a collision-limit estimate on r2SCAN-D4//PBE0-D3(BJ) predicts that the gas-phase reaction CoEt(CO)4 → CoEt(CO)3 + CO (remark: not checked against measurements) has a common logarithm of an upper bound on the high-pressure-limit rate constant in s⁻¹ at 200 °C of 5.1, a common logarithm of an upper bound on the high-pressure-limit rate constant in s⁻¹ at 300 °C of 7.3 and a common logarithm of an upper bound on the high-pressure-limit rate constant in s⁻¹ at 400 °C of 8.8. a collision-limit estimate on ωB97M-V//PBE0-D3(BJ) gives the gas-phase reaction AuMe3(PEt3) → AuMe3 + PEt3 (remark: not checked against measurements) a common logarithm of an upper bound on the high-pressure-limit rate constant in s⁻¹ at 200 °C of -0.8, a common logarithm of an upper bound on the high-pressure-limit rate constant in s⁻¹ at 300 °C of 2.7 and a common logarithm of an upper bound on the high-pressure-limit rate constant in s⁻¹ at 400 °C of 5.2. a collision-limit estimate on ωB97M(2)//PBE0-D3(BJ) gives the gas-phase reaction BMe2(NCO) → BMe2 + NCO (remark: not checked against measurements) a common logarithm of an upper bound on the high-pressure-limit rate constant in s⁻¹ at 200 °C of -44.6, a common logarithm of an upper bound on the high-pressure-limit rate constant in s⁻¹ at 300 °C of -33.5 and a common logarithm of an upper bound on the high-pressure-limit rate constant in s⁻¹ at 400 °C of -25.7. a collision-limit estimate on r2SCAN-D4//PBE0-D3(BJ) predicts that the gas-phase reaction GeMe3(OSiH3) → GeMe2(OSiH3) + Me (remark: not checked against measurements) has a common logarithm of an upper bound on the high-pressure-limit rate constant in s⁻¹ at 200 °C of -15.8, a common logarithm of an upper bound on the high-pressure-limit rate constant in s⁻¹ at 300 °C of -9.8 and a common logarithm of an upper bound on the high-pressure-limit rate constant in s⁻¹ at 400 °C of -5.7. a collision-limit estimate on ωB97M(2)//PBE0-D3(BJ) predicts that the gas-phase reaction Pd(acnac)2 → Pd(acnac) + acnac (acnac: 4-methylamino-3-penten-2-onato) (remark: not checked against measurements) has a common logarithm of an upper bound on the high-pressure-limit rate constant in s⁻¹ at 200 °C of -20.1, a common logarithm of an upper bound on the high-pressure-limit rate constant in s⁻¹ at 300 °C of -12.7 and a common logarithm of an upper bound on the high-pressure-limit rate constant in s⁻¹ at 400 °C of -7.5. a collision-limit estimate on r2SCAN-D4//PBE0-D3(BJ) gives the gas-phase reaction GaMe2(OtBu) → GaMe2 + OtBu (remark: not checked against measurements) a common logarithm of an upper bound on the high-pressure-limit rate constant in s⁻¹ at 200 °C of -22.6, a common logarithm of an upper bound on the high-pressure-limit rate constant in s⁻¹ at 300 °C of -15.3 and a common logarithm of an upper bound on the high-pressure-limit rate constant in s⁻¹ at 400 °C of -10.1. a collision-limit estimate on ωB97M-V//PBE0-D3(BJ) predicts that the gas-phase reaction GeHF3 → GeF3 + H (remark: not checked against measurements) has a common logarithm of an upper bound on the high-pressure-limit rate constant in s⁻¹ at 200 °C of -22.1, a common logarithm of an upper bound on the high-pressure-limit rate constant in s⁻¹ at 300 °C of -15.3 and a common logarithm of an upper bound on the high-pressure-limit rate constant in s⁻¹ at 400 °C of -10.5. a collision-limit estimate on r2SCAN-D4//PBE0-D3(BJ) predicts that the gas-phase reaction RhCp(vtms)(CO) → RhCp(vtms) + CO (vtms: vinyltrimethylsilane) (remark: not checked against measurements) has a common logarithm of an upper bound on the high-pressure-limit rate constant in s⁻¹ at 200 °C of -4.1, a common logarithm of an upper bound on the high-pressure-limit rate constant in s⁻¹ at 300 °C of -0.3 and a common logarithm of an upper bound on the high-pressure-limit rate constant in s⁻¹ at 400 °C of 2.4.